DFT results

Ra2PmRuO6 (Fm-3m) by HSE06 (remark: 4f levels left out) -> computed band gap 2.3 eV
AcScGa2O6 (No. 148) by HSE06 -> computed band gap 4.9 eV